Simulation summary

Crystal & Space group & Theory & Bulk modulus [GPa] \\
\hline
VCr$_{3}$Se$_{5}$S & No. 1 & DFT (PBEsol) & 58 \\
GaAlPSb & No. 25 & DFT (PBEsol) & 66 \\